First-principles data

formula, space group, case, method, remark, E_f [eV]
Au2Cu3InSn6, "R-3, no. 148", "neutral V_Cu center (next to 1 Au, 1 In and 6 Sn), vs. pure elements, 24 atoms/cell", r²SCAN, -, 0.12
NbV4In, "F-43m, no. 216", "neutral Nb_In center, vs. pure elements, 24 atoms/cell", rSCAN, doubtful: it includes the strain energy of another functional's geometry, -0.56
BaRu2Ge2, "Fddd, no. 70", "neutral Ru_i center, vs. pure elements, 30 atoms/cell", rev-vdW-DF2, doubtful: it includes the strain energy of another functional's geometry, 2.85
Y5RuIn4, "P4/mmm, no. 123", "neutral V_In center (12-fold site), vs. pure elements, 40 atoms/cell", GGA-PBEsol, -, 1.86
SrSi2, "R-3m, no. 166", "neutral H_i center, supercell size: 24 atoms, chemical potential limit: Si-rich", GGA-PBEsol, -, -0.01
La2Pd4AuSb3, "P-4m2, no. 115", "neutral Sb_i center, vs. pure elements, 30 atoms/cell", HSE, doubtful: it includes the strain energy of another functional's geometry, 2.20
MgNiF5, C2/c, "neutral Mg interstitial, 28-atom cell, from the pure elements", r²SCAN, not the ground state, -7.93
Nb2WAlC2, "P3m1, no. 156", "neutral V_W center (6-fold site), vs. pure elements, 48 atoms/cell", PET-OMat-S (machine-learned potential), -, 2.13
ordered Ge0.75Si0.25, "Pm, no. 6", "neutral V_Si center (site 4 of 4), supercell size: 64 atoms, chemical potential limit: Si-rich", PET-OMAD-S (machine-learned potential), -, 2.27
CdZn5O6, "Cm, no. 8", "neutral V_Zn center (site 2 of 5), vs. pure elements, 24 atoms/cell", r²SCAN, -, 5.83
W3Ni2N, P4132, "neutral N-on-Ni antisite, 24-atom cell, from the pure elements", r²SCAN, -, 3.43
In3PAs2, "Cm, no. 8", "neutral V_In center (site 5 of 6), vs. pure elements, 36 atoms/cell", r²SCAN, doubtful, 4.00
Hg6SSe2Te3, "P1, no. 1", "neutral Se_Te center (site 1 of 3), vs. pure elements, 36 atoms/cell", LDA, doubtful: it includes the strain energy of another functional's geometry, -0.04
Pt5PdGe2Si, "Cm, no. 8", "neutral V_Pt center (site 1 of 3), vs. pure elements, 27 atoms/cell", MACE-MPA-0 (machine-learned potential), -, 0.24
Y2MnNiO6, "C2/m, no. 12", "neutral H_i center, vs. pure elements, 40 atoms/cell", r2SCAN+rVV10, -, 3.20
TiPd14Sn, "P4/mmm, no. 123", "neutral Ti_Pd center (site 3 of 5), vs. pure elements, 32 atoms/cell", HSE, doubtful: it includes the strain energy of another functional's geometry, -2.76
Ca4Al3Si, Pmm2, "neutral Ca vacancy (next to 5 Al and 2 Si), 32-atom cell, from the pure elements", HSE, doubtful: it includes the strain energy of another functional's geometry, 2.55
CaLa3Pt8, R3m, "neutral La-on-Pt antisite (site 4 of 4), 48-atom cell, from the pure elements", MACE-MPA-0 (machine-learned potential), -, 2.41
LaSc5Rh4, "P4/mmm, no. 123", "neutral V_Rh center (site 1 of 2), vs. pure elements, 40 atoms/cell", r2SCAN+SOC, doubtful: it includes the strain energy of another functional's geometry, 2.60
ordered Hf2BiAs0.5P0.5, "P-3m1, no. 164", "neutral V_Hf center (next to 3 P), vs. pure elements, 32 atoms/cell", optB86b-vdW, doubtful: it includes the strain energy of another functional's geometry, 2.57
Y3PdNiCuAl3, "P3, no. 143", "neutral Y_Al center, vs. pure elements, 27 atoms/cell", PET-OMat-S (machine-learned potential), -, 1.28
Zn5Se3Te2, R3m, "neutral Se-on-Te antisite (site 1 of 2), 40-atom cell, from the pure elements", optB88-vdW, doubtful: it includes the strain energy of another functional's geometry, -0.70
SnSSe, P63mc, "neutral Se vacancy, 24-atom cell, from the pure elements", r2SCAN+rVV10, doubtful: it includes the strain energy of another functional's geometry, 1.71
Y2HfPt3Si4, "P-4m2, no. 115", "neutral V_Pt center (8-fold site), vs. pure elements, 30 atoms/cell", GGA-PBEsol, -, 3.53